Calculated properties

We ran r²SCAN on Be_Ta in a-Cu₅₀Ta₅₀ (mean over sites) (remark: a learned potential made the glass) and found that its magnetic moment on Be is 0 μ_B and its minimum interatomic distance to Be is 2.35 Å.